Computed values

HSE06 hybrid DFT gives Hf5Mg2O12 [P1] a calculated minimum direct energy gap of 6.15 eV.

r2SCAN meta-GGA gives rock-salt manganese mononitride an E_AFM − EFM at the same geometry of -123.6 meV per magnetic atom, a change in E_AFM − EFM per 1% volume expansion of 1.31 meV per magnetic atom, a volume expansion with ferromagnetically aligned spins relative to antiferromagnetically aligned spins of 0.57 % and a ferromagnetic moment size normalised to that in the antiparallel configuration of 1.00.

DFT (PBE) predicts that Cr3Au2Be2O12 [C2] has a crystal density of 3.82 g cm⁻³, a ΔE vs. competing phases of 40 meV atom⁻¹ and an energy of cohesion of 4.95 eV per atom.

DD-RSH-CAM with spin-orbit coupling predicts that Au2PbS2 [P41212] has a calculated Eg^dir − Eg (DD-RSH-CAM) of 0.00 eV.

In the lab, MoNaRb2F6 (Fm-3m) shows a density of 4.13 g/cm³ (elpasolite, powder). DFT (PBE) gives MoNaRb2F6 [Fm-3m] a crystal density of 3.97 g cm⁻³, a ΔE vs. competing phases of -17 meV atom⁻¹ and an energy of cohesion of 4.23 eV per atom.

HSE06 hybrid DFT predicts that LiHB2O4 [P21] has a calculated E_gap of 8.98 eV.

DFT (PBE) predicts that Gd6C2O5 [C2/m] has a net spin moment of 1.08 μB/atom.

r2SCAN+U+rVV10 gives RuCrBr6 [R3] a formation energy per atom of -0.69 eV per atom.

DFT (PBE) gives CrPt4CuZn4 [P4mm] a calculated E_gap of 0.00 eV.

r2SCAN meta-GGA predicts that In2Au7Y3 [Immm] has a V/N of 20.6 Å3/atom.

HSE06 hybrid DFT gives potassium lanthanum double tungstate [I-4] a calculated E_gap of 5.63 eV.

HSE06 hybrid DFT predicts that MgBe2P2O8 [P-4] has a V/N of 11.0 Å3/atom.

r2SCAN meta-GGA predicts that ThCN [C2/c] has a K0 of 101 GPa.

r2SCAN meta-GGA gives CaBeO2 [I-42d] a shear modulus of 56.3 GPa and an elastic modulus of 149 GPa.

As measured, BN (phase not stated) has a band gap of 6.4 eV (300 K, indirect). HSE06 hybrid DFT gives boron nitride [R3m] a calculated E_gap of 7.11 eV.

r2SCAN meta-GGA gives RhGdO3 [Cmcm] a crystal density of 8.95 g cm⁻³, a ΔE vs. competing phases of 32 meV atom⁻¹ and an energy of cohesion of 5.95 eV per atom.

DD-r2SCANH predicts that Na2SiN2 [Ibam] has a DD-r2SCANH minimum direct gap minus fundamental gap of 0.33 eV.

r2SCAN meta-GGA gives BeTi2B4 [Immm] a net spin moment of 0.00 μB/atom.

r2SCAN meta-GGA predicts that AlHfIr2 [I4/mmm] has a V/N of 15.6 Å3/atom.

r2SCAN+rVV10 predicts that Cu3CsS4 [P6/mmm] (remark: the magnetic order is undecided) has a maximum atomic magnetic moment μ_max of 0.22 μB, a magnetization of 0.00 T, a magnitude of the spin polarisation of the Fermi-level density of states of 0.0 % and a magnetic energy difference ΔE = E_other − EFM (lowest-energy other order) of -4 meV per magnetic atom.

HSE06 hybrid DFT gives MgBaSi [Cmc21] a calculated E_gap of 0.29 eV.

r2SCAN meta-GGA gives AgLiF6 [R-3] a crystal density of 4.00 g cm⁻³, a ΔE vs. competing phases of -13 meV atom⁻¹ and an energy of cohesion of 2.66 eV per atom.

In experiments on LiFeO2 (tetragonal, I41/amd), the ordered moment is 4.5 μB (for Fe, 77 K). r2SCAN+U gives beta-lithium iron dioxide a maximum atomic magnetic moment μ_max of 3.90 μB, a magnetization of 0.00 T and a magnetic energy difference ΔE = E_other − EFM (lowest-energy other order) of -114.2 meV per magnetic atom.

r2SCAN meta-GGA predicts that PbRhThLi [F-43m] has a calculated E_gap of 0.76 eV.